Relaxed structures from a DFT study of interstitial Ga near the interface of amorphous Al2O3 on amorphous InGa3Zn2O8

They can include metastable forms and reference structures, such as a clean host or a free molecule. Learned potentials proposed many of the starting structures, and made any amorphous part.

A periodic cell (Al104Ga61In20O316Zn40, charge +2, net moment 1 μB), relaxed in HSE06:
541
Lattice="11 11 0 -11 11 0 0 0 25.3497" pbc="T T T"
O -3.12 9.365 0.229
O 7.857 9.36 0.196
Ga -2.641 14.925 0.212
Ga -2.665 3.933 0.278
O 0.286 9.908 0.291
O 0.262 20.904 0.263
In 2.523 3.893 0.419
In 2.53 14.906 0.395
O 5.574 7.182 0.605
Zn 7.499 11.286 0.627
Zn -3.429 11.308 0.702
Zn -7.412 11.671 0.676
Zn 3.589 11.695 0.673
O -5.358 7.204 0.761
Ga -1.407 9.082 0.932
Ga -5.457 16.236 0.926
Ga 5.537 16.249 0.93
Ga -1.427 20.079 0.917
Ga 3.449 7.329 0.978
Ga 3.405 18.341 0.984
O -2.031 5.483 1.129
O 3.688 5.459 1.128
O -2.066 16.483 1.129
O 3.684 16.479 1.105
In -0.002 6.194 1.245
O 1.527 7.725 1.186
O -5.176 14.191 1.198
O 5.81 14.184 1.185
In -0.037 17.183 1.216
O 1.49 18.716 1.164
O -2.01 2.845 1.614
O -2.025 13.855 1.601
O 0.353 0.992 1.74
Zn -0.062 2.879 1.682
O -7.729 10.117 1.745
O 3.295 10.124 1.726
O 0.358 12.003 1.741
O -8.009 13.296 1.667
O 2.981 13.321 1.666
Zn -0.077 13.884 1.657
Zn -9.571 9.688 1.875
Zn 1.455 9.702 1.895
O -2.003 10.539 2.142
O 8.982 10.532 2.12
O -4.699 11.342 2.18
O 6.284 11.347 2.158
O 0.775 4.48 2.325
O -1.116 7.787 2.326
O 0.74 15.484 2.33
O -1.127 18.783 2.311
Ga -4.931 13.082 2.602
Ga 6.049 13.085 2.599
O -7.079 7.819 2.74
O 3.963 7.828 2.728
O -4.988 16.53 2.748
O -5.001 5.496 2.765
Zn -2.683 6.392 2.773
Zn -2.696 17.403 2.765
O 7.251 8.013 3.036
O -3.733 7.985 3.114
Ga -0.695 11.38 3.131
Ga 10.285 11.37 3.118
Zn -2.308 3.625 3.313
Ga -5.382 7.283 3.251
Ga 5.633 7.295 3.307
Zn -2.326 14.666 3.281
Ga 3.873 9.898 3.432
In 7.301 10.014 3.439
Ga -8.152 13.005 3.445
Ga 2.829 13.029 3.447
Ga -7.152 9.872 3.451
In -3.703 9.994 3.46
O 0.388 9.838 3.591
O 0.367 20.827 3.578
O -6.325 13.532 3.838
O 4.661 13.536 3.848
O 0.982 6.733 3.86
Ga -0.264 8.075 3.948
Zn -6.198 15.561 3.854
Zn 4.791 15.571 3.894
O 0.981 17.732 3.871
Ga -0.279 19.059 3.938
O -3.711 13.419 3.952
O 7.269 13.402 3.952
Ga 1.298 4.832 4.057
O -8.129 11.352 4.142
O 2.877 11.365 4.118
Ga 1.261 15.83 4.062
O -0.997 1.833 4.258
O -2.292 5.213 4.302
Zn 2.833 7.144 4.265
O -0.98 12.82 4.289
O -2.299 16.231 4.312
Zn 2.833 18.126 4.302
O -5.575 9.758 4.373
O 5.438 9.792 4.375
O 1.783 2.962 4.545
O 3.145 5.215 4.635
O 1.753 13.953 4.57
O 3.113 16.188 4.665
O -2.366 10.65 4.942
O 8.629 10.659 4.944
O -8.041 8.913 5.014
O 2.981 8.924 4.981
O -5.878 7.204 5.095
O 5.172 7.238 5.119
Zn -9.408 10.322 5.096
Zn 1.623 10.337 5.104
Ga -2.663 12.495 5.219
Ga 8.323 12.495 5.22
Ga -5.468 13.45 5.53
Ga 5.503 13.447 5.545
O -0.931 7.997 5.622
O -5.058 15.258 5.577
O 5.928 15.251 5.604
O -0.979 18.966 5.599
Zn -0.278 2.917 5.816
O 0.559 4.701 5.795
Zn -0.279 13.918 5.847
O 0.529 15.706 5.806
Ga -6.373 8.834 5.934
Ga 4.633 8.87 5.926
O -4.319 12.155 6.135
In -3.171 4.965 6.208
O 6.677 12.186 6.176
In -3.156 15.954 6.224
Zn 4.842 5.839 6.331
Zn 4.846 16.854 6.381
O -2.212 2.838 6.493
In 2.473 3.824 6.47
O -2.213 13.842 6.509
In 2.465 14.871 6.48
Zn -0.224 6.318 6.586
Zn -0.249 17.328 6.597
In -1.871 9.53 6.673
In 9.146 9.536 6.681
O 0.648 10.287 6.713
O -6.906 13.427 6.702
O 4.059 13.432 6.72
O 0.561 21.239 6.676
O -6.432 10.414 6.972
O 4.562 10.442 6.988
O -3.876 9.142 7.233
O 7.101 9.16 7.176
O 0.975 2.455 7.373
Ga -4.667 10.784 7.355
Ga 6.334 10.806 7.381
O -1.786 5.703 7.47
O 1.355 7.049 7.479
O 0.97 13.524 7.474
O -1.783 16.69 7.54
O 1.381 18 7.474
O -4.668 5.997 7.632
O -4.652 17.005 7.598
O 3.679 5.054 7.67
O -6.737 8.025 7.739
O 4.236 8.043 7.698
Zn -9.517 11.568 7.727
Zn 1.491 11.643 7.747
O 3.68 16.052 7.726
Ga 0.895 19.699 7.746
Ga 0.901 8.747 7.788
O -2.097 11.232 8.032
O 8.838 11.198 8.091
O -0.863 8.805 8.435
Ga -6.534 12.878 8.407
Ga 4.434 12.889 8.424
O -0.866 19.627 8.36
In -2.96 13.149 8.477
In 8.012 13.181 8.453
Zn 2.936 6.691 8.613
In 6.189 7.819 8.644
Ga -7.112 9.76 8.646
Ga 3.873 9.755 8.643
Zn 2.972 17.72 8.632
O -4.87 12.104 8.699
O 6.101 12.118 8.731
In -4.787 7.789 8.764
O -7.845 11.709 8.83
O -8.935 9.479 8.874
O 3.133 11.705 8.857
O -3.924 14.931 8.938
Ga -5.591 15.807 8.851
Ga 5.431 15.801 8.905
O -3.901 3.955 9.018
O 2.081 9.42 8.983
Ga 0.322 2.713 9.114
Zn -2.225 5.089 9.228
Ga 0.342 13.725 9.227
Zn -2.283 16.014 9.233
O 0.273 0.849 9.54
O -1.381 3.172 9.521
O -5.507 9.631 9.628
O 5.469 9.63 9.644
O -1.371 14.187 9.616
O -6.528 14.269 9.613
Ga -1.384 10.889 9.733
O 0.271 11.847 9.652
O 4.482 14.25 9.66
O 1.556 3.892 9.795
O 4.822 6.295 9.841
Ga 9.601 10.98 9.797
O -6.145 6.266 9.935
O -3.179 7.177 9.943
Ga -1.47 7.815 9.852
Ga -1.455 18.88 9.899
O 1.591 14.84 10.015
O -3.231 18.443 9.977
O -0.842 6.175 10.331
Zn -9.085 11.04 10.3
Zn 1.945 11.054 10.354
O -2.767 11.941 10.51
O -0.878 17.198 10.53
Zn -4.703 11.181 10.566
Zn 6.244 11.227 10.597
O 8.182 11.992 10.559
Ga 3.04 3.244 10.742
O 2.267 6.825 10.677
O 2.253 18.001 10.666
O -1.224 9.407 10.904
Ga 3.154 14.246 10.905
O -1.125 20.458 10.855
In 0.787 5.302 11.174
In 1.064 16.443 11.231
O -7.993 9.846 11.291
O 2.955 9.837 11.386
O -8.571 12.691 11.48
Ga 4.136 6.261 11.574
O 2.497 12.673 11.592
In -1.9 2.519 11.682
Ga 4.369 17.407 11.72
Zn -3.213 6.232 11.75
Zn 7.201 7.525 11.795
In -1.901 13.469 11.753
Ga 2.199 8.296 11.857
O -3.029 15.364 11.921
O 3.286 4.599 11.981
O -5.664 12.004 12.03
Ga 2.196 19.402 11.956
O -0.052 3.347 12.105
O 3.516 15.663 12.078
O -2.797 4.387 12.182
O 5.406 11.852 12.232
O -0.391 15.001 12.203
Ga -1.578 16.495 12.213
O 5.897 6.25 12.327
O -0.585 0.625 12.37
O -4.969 6.869 12.401
Zn -7.31 11.184 12.511
Ga 1.027 1.467 12.726
Ga -1.172 9.011 12.718
Zn 3.73 11.06 12.652
O -0.584 12.126 12.73
Ga -0.974 20.763 12.755
O 3.541 7.506 12.902
O -2.545 7.795 12.924
O 0.603 8.239 12.869
O 8.185 8.711 12.894
Ga 1.192 12.409 12.932
O -7.493 7.545 12.972
O 0.602 19.541 13.012
Al -4.238 15.929 13.072
O 0.686 5.541 13.24
O 0.678 16.863 13.29
Ga -4.792 12.864 13.373
O -5.322 14.62 13.414
Ga -4.296 8.232 13.493
O -8.992 11.053 13.514
O -2.973 12.804 13.474
Zn 3.843 4.126 13.741
O -4.474 10.014 13.748
O 2.047 10.992 13.686
Ga 6.297 12.486 13.742
O 8.212 12.98 13.74
O 6.107 14.416 13.714
Al 0.123 3.99 13.832
Zn 4.329 15.094 13.773
Al -3.171 4.018 13.879
O 1.375 13.877 13.943
Al 0.26 15.248 13.995
O 1.268 2.66 14.069
Al 0.726 7 14.166
O -1.275 10.035 14.234
Al 0.674 18.293 14.326
Ga 7.201 9.004 14.404
O 6.545 10.676 14.473
Ga -1.611 11.921 14.48
O -1.459 4.06 14.621
O 9.7 10.211 14.567
O -3.678 16.692 14.611
Al 3.775 7.555 14.71
O -1.357 15.413 14.698
O -3.517 5.57 14.837
Al -7.225 7.579 14.789
O 4.218 5.767 14.964
Ga 9.311 12.005 14.979
O 4.24 16.773 14.958
O -0.671 7.3 15.146
O -5.175 7.659 15.107
O 5.765 7.809 15.117
O -7.546 9.362 15.093
Al -8.949 10.482 15.146
O -5.455 12.411 15.093
O 2.102 6.831 15.194
O 3.378 9.273 15.18
Al -4.519 10.857 15.263
Al -2.031 16.938 15.335
O 2.11 17.951 15.258
O -0.842 18.32 15.272
Al 2.057 10.495 15.374
O 3.261 3.467 15.511
O 5.452 12.59 15.48
O 3.332 14.534 15.517
Al -5.12 5.887 15.676
Al 5.838 5.948 15.683
Al -2.199 6.521 15.678
Al -1.034 9.018 15.677
O -0.591 13.017 15.684
O 0.998 15.454 15.721
Al 1.496 2.522 15.848
O 0.826 4.319 15.836
Al 1.58 13.691 15.772
Al 2.618 16.268 15.806
Al 2.526 5.193 15.872
O -2.909 11.291 15.895
O -0.419 1.973 16.028
O 8.093 8.616 16.022
Al -1.114 20.046 16.024
O 0.724 20.578 15.987
O -2.636 8.267 16.065
O 0.571 9.714 16.107
O -8.69 11.958 16.069
O 2.227 12.094 16.098
Al -6.195 13.736 16.147
Al 6.377 11.28 16.232
O 8.174 11.465 16.331
Al -1.051 3.723 16.41
Al 4.744 13.904 16.393
Al -1.427 14.456 16.377
O -5.234 15.216 16.436
O -5.203 9.842 16.512
O 5.818 15.292 16.609
Al -4.295 8.296 16.745
Al -6.861 9.387 16.741
O -2.755 3.071 16.928
Al 6.566 8.261 16.921
Al 4.021 9.276 16.857
O 5.652 9.826 16.88
O -3.078 13.797 16.911
O -2.149 16.123 16.899
O -1.862 5.331 16.954
O -6.87 7.676 17.016
O 4.108 7.582 17.136
O -4.177 6.469 17.185
O -4.325 17.44 17.209
Al -3.577 4.584 17.347
Al -3.755 15.394 17.38
O 2.789 10.251 17.515
Al -3.009 12.139 17.459
O 2.606 5.31 17.615
O -8.055 10.187 17.639
O -6.603 12.965 17.645
O 2.721 16.384 17.574
Al 8.122 12.534 17.717
Al 1.189 20.621 17.732
O 1.653 2.602 17.786
O 1.476 13.719 17.762
Al 1.063 9.647 17.867
Al -8.23 12.03 17.906
O 4.138 13.199 17.851
Al 2.633 12.105 17.959
O 6.465 12.088 18.007
O -0.788 20.168 18.032
O -0.895 14.4 18.144
O -0.531 3.562 18.238
Al 2.895 6.954 18.22
Al 2.962 18.046 18.159
O 1.439 18.951 18.215
O 1.484 7.985 18.283
Al 1.275 4.365 18.424
O -0.662 9.153 18.41
O -4.413 11.59 18.361
Al 1.447 15.427 18.383
Al 0.058 1.863 18.539
O -4.025 8.597 18.477
O -10.042 11.213 18.549
O -1.602 11.815 18.484
O 0.197 16.646 18.527
O 6.958 8.478 18.628
O 0.944 11.322 18.602
Al -0.087 12.888 18.581
O 0.246 5.79 18.71
O 9.462 11.993 18.687
Al -1.471 15.988 18.928
Al -0.175 18.374 18.929
Al -1.426 5.129 19.004
Al -3.644 6.898 18.97
Al -3.668 17.753 18.972
O -1.906 17.8 19.043
O -3.37 4.809 19.091
Al -0.163 7.493 19.079
O -3.484 15.781 19.09
O -1.914 6.903 19.178
Al -5.789 12.552 19.208
Al 5.159 12.612 19.218
Al 9.558 10.319 19.332
Al -4.542 10.075 19.427
Al -1.493 10.31 19.448
O 4.651 9.262 19.627
O -7.518 11.93 19.647
O -6.183 9.347 19.66
O 3.399 11.875 19.691
O 3.511 6.736 19.841
Al 6.387 9.762 19.763
O 3.534 17.835 19.79
O 1.982 4.233 20.121
O -4.957 6.449 20.076
O -4.964 13.89 20.144
O 2.038 15.296 20.094
O 0.624 1.895 20.242
O 6.028 6.423 20.16
O 8.082 10.181 20.225
O 6.044 13.904 20.202
O -2.987 10.112 20.298
O 0.534 12.995 20.265
O 5.84 11.433 20.444
Al -9.904 11.142 20.453
Al 1.034 11.233 20.504
Al 6.243 15.699 20.53
Al 4.895 7.756 20.641
O -8.787 9.742 20.588
O 2.052 9.728 20.584
O -5.239 11.458 20.646
Al -4.806 15.672 20.558
O 0.283 18.463 20.636
O -1.116 4.726 20.715
Al -6.001 7.837 20.652
Al 3.73 10.389 20.656
Al -7.111 10.482 20.681
O -1.135 15.685 20.666
O 0.232 7.492 20.807
O -0.439 21.301 20.754
Al 3.01 5.46 20.908
O -0.537 10.484 20.871
Al 3.058 16.555 20.88
Al 1.418 3.002 21.28
Al 1.419 14.082 21.261
O 4.444 4.556 21.423
O 6.356 8.766 21.366
O 4.48 15.652 21.424
Al 6.689 12.719 21.515
Al -4.347 12.796 21.488
Al 0.124 16.828 21.542
Al 1.811 19.157 21.527
Al 0.139 5.802 21.602
Al 1.763 8.163 21.589
O -4.659 8.563 21.635
O -7.319 8.185 21.896
O 3.639 8.272 21.888
Al -3.305 9.55 21.942
Al 7.743 9.686 21.911
O 8.354 13.399 21.95
O -3.73 4.923 22.042
O 1.889 6.253 21.999
O -2.669 13.331 21.971
O -3.733 15.851 22.03
O 1.877 17.279 21.954
Al -2.069 4.24 22.128
Al -2.053 15.192 22.131
O -9.897 11.412 22.254
O 1.112 11.463 22.288
O -8.214 13.418 22.282
O 2.79 13.493 22.256
O 0.528 3.969 22.414
O 3.992 10.958 22.424
O 0.512 15.03 22.394
O -6.997 10.909 22.497
Al -0.287 10.222 22.636
Al -0.276 21.218 22.583
O -1.801 9.037 22.74
O 7.086 11.16 22.733
Al -6.774 14.347 22.687
Al 4.252 14.406 22.659
O -1.15 17.062 22.744
O -1.813 20.116 22.74
O 5.711 13.439 22.845
O -1.133 5.941 22.877
O -3.808 11.091 22.872
O -5.287 13.422 22.861
Al -8.431 11.792 23.049
Al 2.588 11.866 23.039
O 0.888 19.842 23.021
O 0.908 8.88 23.076
O 5.113 6.468 23.244
Al -4.347 16.779 23.412
Al -4.355 5.8 23.452
O -5.927 6.412 23.501
Al -6.708 7.938 23.499
Al 4.27 7.94 23.478
Al -5.536 10.815 23.538
Al 5.442 10.842 23.473
Al -2.477 12.359 23.464
Al -1.67 18.502 23.527
Al -1.663 7.456 23.572
Al 8.759 12.748 23.56
O -1.669 3.593 23.941
O -0.973 11.488 23.897
O 10.07 11.574 23.881
O -1.677 14.778 23.927
O -3.34 7.129 24.042
O 5.486 9.16 24.046
O -3.355 18.146 23.967
Al 0.102 3.984 24.08
Al 0.086 14.978 24.065
O -5.532 9.157 24.162
O -6.875 14.495 24.435
O 4.126 14.49 24.42
O 2.963 8.028 24.636
O -8.046 8.057 24.641
O -8.849 11.541 24.698
O 2.165 11.572 24.689
O -4.28 4.61 24.828
Al 1.133 8.411 24.803
Al -5.229 13.584 24.779
Al 5.765 13.576 24.757
O -4.313 15.614 24.807
Al 1.116 19.405 24.767
O 5.169 11.85 24.891
O -5.829 11.866 24.917
O -3.41 12.919 24.868
O 7.575 12.928 24.869
O 0.974 5.171 25.01
O -0.64 7.708 24.998
Al 6.646 8.208 25.009
O 0.97 16.16 25.003
O -0.669 18.713 24.974
O 0.598 2.62 25.092
Al -4.342 8.202 25.077
O 0.566 13.606 25.065
Al 0.456 0.765 25.235
Al 0.458 11.765 25.23
